First-principles data

Formula	Symmetry	Case	Theory	Result
Mg3CdTe4	P-43m	titanium substitutional on magnesium (Ti_Mg), atomically ordered alloy	r²SCAN+rVV10	Bader charge of the Ti atom in charge state +2 1.56 e; Bader charge of the Ti atom in charge state +1 1.48 e; Bader charge of the Ti atom in charge state 0 1.26 e
InAl3As4	P-43m	Ti on Al's site, an ordered alloy	DFT-r2SCAN	Bader charge of the Ti atom in charge state +1 1.58 e; Bader charge of the Ti atom in charge state 0 1.47 e; Bader charge of the Ti atom in charge state -1 1.27 e